Simulation summary

tetragonal TaRhCoZn (space group I-4m2) by DFT-r2SCAN => length of lattice vector a 4.024 angstrom, length of lattice vector c 6.735 angstrom, D_calc 12.43 g/cc, average nearest-neighbor distance ⟨d_NN⟩ 2.623 angstrom